Calculated properties

compound & symmetry & system & functional & remark & result \\
\hline
Ir(111) slab with a p(2×2) array of O adatoms in threefold fcc positions (¼ monolayer) & - & F atom (bonded to Ta; F-Ta 1.88 Å) of intact adsorbed TaF5, surface coverage 0.98 nm⁻² & r²SCAN ΔSCF on r²SCAN+rVV10 geometries & not checked against measurements; a bond of the surface opens & ΔE$_{B}$(F 1s) + Φ(adsorbate-free surface), relative to the average over 5 F bonded to Ta in gaseous TaF$_{5}$ -3.88 eV; initial-state part of the F 1s shift (relative to F bonded to Ta in gaseous TaF5, a mean over 5 such atoms, after adding the adsorbate-free surface's work function) -1.83 eV; final-state (screening) part of the F 1s shift (relative to F bonded to Ta in gaseous TaF5, a mean over 5 such atoms, after adding the adsorbate-free surface's work function) -2.05 eV \\
clean Pt(111) & - & F atom (bonded to Pt of the surface) of the adsorbed product of the step MoF6 → MoF5* + F*, surface coverage 0.94 nm⁻² & r²SCAN ΔSCF on r²SCAN+rVV10 geometries & not checked against measurements; the program warned about the relaxation's electronic state; the product may have lower forms & BE(F 1s) + Φ(adsorbate-free surface) − BE(F 1s, F bonded to Mo in MoF$_{6}$ gas) -6.05 eV; F 1s BE shift, initial-state part (adsorbate-free surface WF added, reference: F bonded to Mo in gas-phase MoF$_{6}$) -2.83 eV; electronic relaxation part of the work-function-corrected fluorine 1s XPS shift vs. F attached to Mo in MoF$_{6}$ vapour (Φ of the adsorbate-free surface added) -3.22 eV \\
amino-functionalized (001) facet of monoclinic-phase HfO$_{2}$, carrying 3.8 NH$_{2}$ bridges and 3.8 OH bridges per nm² & - & F atom (in F5Mo; bonded to Mo; F-Mo 1.88 Å; one of 4 alike) of reacted MoF6 (split into F5Mo (on O) and F (on Hf)), surface coverage 0.95 nm⁻² & HSE06 ΔSCF on r²SCAN+rVV10 geometries & not checked against measurements; the surface is metastable, as it has a lower form; other products may be lower & F 1s XPS chemical shift referenced to the F atom bonded to Mo in the free MoF$_{6}$ molecule -3.76 eV \\
bare AlN(10-10) & - & F atom (bonded to Al of the surface; the higher in binding energy of 2 such) of reacted MoF6 (split into F4Mo (on Al and N) and 2 × F (on Al)), coverage 1.08 per nm² & PBEsol ΔSCF on r²SCAN+rVV10 geometries & not checked against measurements; other products may be lower & F 1s XPS chemical shift referenced to the F atom bonded to Mo in the free MoF$_{6}$ molecule -3.86 eV \\
(0001) face of beta-Si$_{3}$N$_{4}$ bearing 6.0 NH$_{2}$ and 6.0 NH species per square nanometre & - & F atom (in C5H4F3O2, which has no bond to the surface; bonded to C; one of 3 alike) of reacted trifluoroacetylacetone (enol) (split into C5H4F3O2 (with no bond to the surface) and H (on N)), surface coverage 0.67 nm⁻² & PBEsol ΔSCF on r²SCAN+rVV10 geometries & not checked against measurements; other products may be lower & core-level F 1s binding-energy shift (relative to F bonded to C in gaseous Htfac) -2.16 eV \\
α-cristobalite SiO$_{2}$(101) surface with 2.4 OSi(CH3)3 and 2.4 OH groups per nm² & - & F atom (in C4F6; bonded to C; F-C 1.31 Å; one of 3 alike) of reacted hexafluorobutadiene (turned into C5H3F6 (with CH3 from the slab, on Si)), surface coverage 0.61 nm⁻² & r²SCAN ΔSCF on r²SCAN+rVV10 geometries & not checked against measurements; one of several forms of this termination; other products may be lower & F 1s BE shift from the 6-atom average of F bonded to C in gas-phase C$_{4}$F$_{6}$ -1.32 eV; initial-state F 1s core-level shift vs. F bonded to C in gas-phase C$_{4}$F$_{6}$, averaged over 6 such atoms -0.53 eV; final-state component of the F 1s core-level shift (CLS) vs. F bonded to C in gas-phase C$_{4}$F$_{6}$, mean of 6 such atoms -0.79 eV \\
F-terminated amorphous Al$_{2}$O$_{3}$ (7.2 F nm⁻²) & - & F atom (bonded to C, and to Al of the surface) of intact adsorbed hexafluorobutadiene, surface coverage 0.90 nm⁻² & r²SCAN ΔSCF on r²SCAN+rVV10 geometries & not checked against measurements; one small patch, and a learned potential made the glass; the surface is metastable, as it has a lower form & F 1s core-level shift relative to F bonded to C in gas-phase C$_{4}$F$_{6}$ (heavy-atom neighbor at 1.35 Å) 1.03 eV; initial-state part of the F 1s shift (relative to F bonded to C in gaseous C4F6, 1.35 Å from its heavy neighbour) 2.29 eV; final-state (screening) part of the F 1s shift (relative to F bonded to C in gaseous C4F6, 1.35 Å from its heavy neighbour) -1.26 eV \\
rock-salt magnesia & - & nearest-neighbor B$_\text{Mg}$–F$_\text{O}$ pair, charge 0, atom: F with 3 Mg at 1.86 to 1.98 Å, part of the defect & PBEsol ΔSCF on r²SCAN geometries & such values missed their lab check, which had only other elements & F 1s BE shift referenced to the fluorine-on-oxygen defect with charge +1 -1.92 eV \\
bare r-TiO$_{2}$(110) (rutile phase) & - & F atom (in F4Mo; bonded to Mo; F-Mo 1.85 Å; one of 2 alike) of reacted MoF6 (split into F4MoO (with O from the slab, on O and Ti) and 2 × F (on Ti)), surface coverage 0.87 nm⁻² & PBEsol ΔSCF on r²SCAN+rVV10 geometries & not checked against measurements; other products may be lower & F 1s XPS chemical shift referenced to the F atom bonded to Mo in the free MoF$_{6}$ molecule -3.00 eV \\
wurtzite (B4) ZnO with a bare (10-10) surface & - & F atom (in F5W; bonded to W, and to Zn of the surface) of the adsorbed product of the step WF6 → WF5* + F*, surface coverage 0.75 nm⁻² & PBEsol ΔSCF on r²SCAN+rVV10 geometries & not checked against measurements; the product may have lower forms; less sure, as electrons probably drifted into a level that the hole pulls down & F 1s XPS chemical shift referenced to the F atom bonded to W in the free WF$_{6}$ molecule -2.30 eV \\
hafnium orthosilicate & I4$_{1}$/amd & nearest-neighbor F$_\text{O}$–V$_\text{O}$ pair, charge -1, atom: F with 2 Hf at 2.06 to 2.21 Å, 1 O at 2.38 Å and 1 Si at 2.59 Å, part of the defect & r²SCAN ΔSCF & such values missed their lab check, which had only other elements & F 1s BE shift referenced to the fluorine-on-oxygen defect with charge +1 -3.60 eV; F 1s initial-state CLS vs. F_O (q = +1) -3.02 eV; final-state contribution to the F 1s core-level shift relative to F on the O site in charge state +1 -0.58 eV \\
rhombohedral LAO & - & nearest-neighbor F$_\text{O}$–Sr$_\text{La}$ pair, charge 0, atom: F with 2 Al at 2.01 to 2.02 Å, 1 Sr at 2.54 Å and 3 La at 2.75 to 2.91 Å, part of the defect & PBEsol ΔSCF on r²SCAN geometries & such values missed their lab check, which had only other elements & F 1s BE shift referenced to the fluorine-on-oxygen defect with charge +1 -0.20 eV \\
pristine Cu$_{2}$O(111) & - & F atom (in C2F3O2; bonded to C; one of 3 alike) of reacted CF3COOH (split into C2F3O2 (on Cu) and H (on O)), surface coverage 0.81 nm⁻² & HSE06 ΔSCF on r²SCAN+rVV10 geometries & not checked against measurements; another termination may be more stable; the surface is metastable, as it has a lower form; includes a rearrangement of the slab; other products may be lower; less sure, as electrons probably drifted into a level that the hole pulls down & F 1s XPS chemical shift referenced to the F atom bonded to C in the free CF$_{3}$COOH molecule -1.72 eV \\
bare θ-TaN(0001), ending in Ta & - & F atom (in C5HF6O2; bonded to C; one of 6 alike) of reacted hexafluoroacetylacetone (enol) (split into C5HF6O2 (on Ta) and H (on Ta)), surface coverage 1.12 nm⁻² & RPBE ΔSCF on r²SCAN+rVV10 geometries & not checked against measurements; the surface is metastable, as it has a lower form; other products may be lower & core-level F 1s binding-energy shift (relative to F bonded to C in gaseous Hhfac, a mean over 6 such atoms, after adding the adsorbate-free surface's work function) -2.23 eV \\